DFT results

Formula & System & Functional & Remark & Energy of adsorption before reaction, with negative values for bound states [eV] \\
\hline
hydroxylated (101) surface of α-cristobalite SiO$_2$, 4.9 OH nm⁻², all single silanols & reaction O-Co(EtCp)* + H2O → O-Co(OH)* + EtCpH (co-reactant's ligand exchange; following O-H* + Co(EtCp)2 → O-Co(EtCp)* + EtCpH; the grafted Co is bonded to one O and one OH of the surface), 1.63 nm² slab cell & RPBE//r2SCAN+rVV10 & not checked against measurements; its electronic state is in doubt & -0.67 \\